Task: estimate the r2SCAN result for the (110) surface of lithium zinc aluminum selenide LiZn₂AlSe₄ (space group I4̄2m, No. 121).
Answer: surface formation energy 0.48 J m⁻²

Q: What does r²SCAN+rVV10 give for the (103) surface of strontium copper oxide SrCu₂O₂ (space group I4₁/amd, No. 141)?
A: The surface formation energy is 1.08 J m⁻².

Task: estimate the r2SCAN result for the (101̄1) surface of La-Ir compound LaIr (space group P6₃/mmc, No. 194).
Answer: surface formation energy 1.18 J m⁻²

Q: What does r2SCAN give for the (211) surface of niobium germanide Nb₅Ge₃ (space group I4/mcm, No. 140)?
A: The surface formation energy is 2.09 J m⁻².

Task: estimate the r²SCAN+rVV10 result for the (112̄0) surface of scandium oxide Sc₆O (space group R3̄, No. 148).
Answer: surface formation energy 1.46 J m⁻²

Q: What does r²SCAN+rVV10 give for the (0001) surface of Nd6Ge3S14 (space group P3) (remark: may be polar)?
A: The surface formation energy is 0.85 J m⁻².

Q: What does r2SCAN give for the (112) surface of ThSi2-type YSi2 (space group I41/amd)?
A: The surface formation energy is 0.65 J m⁻².

Q: What does r²SCAN+rVV10 give for the (110) surface of aluminum antimonide (space group F4̄3m, No. 216)?
A: The surface formation energy is 0.77 J m⁻².

Task: estimate the r2SCAN result for the (100) surface of Nb-Ni compound Nb₂Ni₇ (space group C2/m, No. 12) (non-spin-polarized).
Answer: surface formation energy 2.58 J m⁻²

Q: What does r²SCAN+U+rVV10 give for the (105) surface of copper magnesium oxide Cu₂MgO₄ (space group I4₁/amd, No. 141) (remark: may be polar)?
A: The surface formation energy is 1.21 J m⁻².

Q: What does r2SCAN give for the (101) surface of strontium zirconate (space group Cmcm, No. 63)?
A: The surface formation energy is 1.32 J m⁻².

Q: What does r2SCAN give for the (210) surface of Sc-Pt-Al compound ScPtAl (space group Pnma, No. 62)?
A: The surface formation energy is 1.52 J m⁻².

Task: estimate the r2SCAN result for the (010) surface of Cs₈Hg₇RuH₈F₄₈ (space group P1, No. 1) (remark: perhaps lowered by a distortion).
Answer: surface formation energy 0.19 J m⁻²

Q: What does r2SCAN give for the (001) surface of Fe-Ni compound Fe₄Ni (space group Fmmm, No. 69)?
A: The surface formation energy is 2.41 J m⁻².

Task: estimate the PBEsol result for the (10-11) surface of PtB (space group R-3m).
Answer: surface formation energy 2.07 J m⁻²

Task: estimate the r2SCAN result for the (100) surface of Fe-Al compound Fe₇Al₁₂ (space group P1̄, No. 2).
Answer: surface formation energy 1.68 J m⁻²

Task: estimate the r²SCAN+rVV10 result for the (112̄) surface of cesium lead telluride Cs₂PbTe₃ (space group C2/m, No. 12).
Answer: surface formation energy 0.18 J m⁻²

Task: estimate the r2SCAN result for the (012) surface of MgCu3 (space group Pmmn).
Answer: surface formation energy 1.32 J m⁻²

Q: What does r2SCAN give for the (100) surface of hafnium zinc nitride Hf₃Zn₃N (space group Fd3̄m, No. 227)?
A: The surface formation energy is 2.11 J m⁻².

Task: estimate the r2SCAN result for the (01-2) surface of Mg4ZrTi5O16 (space group P1).
Answer: surface formation energy 1.16 J m⁻²

Task: estimate the r2SCAN result for the (110) surface of BePt₇(SO₄)₈ (space group P1̄, No. 2) (remark: may be polar).
Answer: surface formation energy 0.50 J m⁻²

Task: estimate the r2SCAN result for the (103) surface of Ho2TeS2 (space group Immm).
Answer: surface formation energy 0.54 J m⁻²

Q: What does r2SCAN give for the (100) surface of Sr₂P₂S₆ (space group P2₁/c, No. 14)?
A: The surface formation energy is 0.26 J m⁻².

Task: estimate the r²SCAN+rVV10 result for the (011̄2) surface of scandium tantalum carbide ScTaC (space group P3m1, No. 156).
Answer: surface formation energy 2.13 J m⁻²

Q: What does r2SCAN give for the (001) surface of neodymium gold germanide NdAu₂Ge₂ (space group I4/mmm, No. 139)?
A: The surface formation energy is 0.71 J m⁻².

Q: What does r2SCAN give for the (001) surface of H-type lanthanum disilicate?
A: The surface formation energy is 0.79 J m⁻².

Task: estimate the r2SCAN result for the (100) surface of thallium mercury cadmium bromide Tl₂₄Hg₇CdBr₄₀ (space group I4̄m2, No. 119) (remark: perhaps lowered by a distortion).
Answer: surface formation energy 0.13 J m⁻²

Q: What does r2SCAN give for the (100) surface of Lu-Ir-In compound Lu₂IrIn (space group Fm3̄m, No. 225)?
A: The surface formation energy is 1.07 J m⁻².

Q: What does r2SCAN give for the (0001) surface of platinum dibismuthide (space group P31m, No. 157)?
A: The surface formation energy is 0.18 J m⁻².

Task: estimate the r2SCAN result for the (101̄3) surface of tungsten manganese silicide W₂Mn₃Si (space group P6₃/mmc, No. 194).
Answer: surface formation energy 2.92 J m⁻²

Q: What does r2SCAN give for the (13-1) surface of Hf2Ni7 (space group C2/m) (no spin)?
A: The surface formation energy is 2.52 J m⁻².

Q: What does r2SCAN give for the (110) surface of filled skutterudite CeRu₄Sb₁₂?
A: The surface formation energy is 1.05 J m⁻².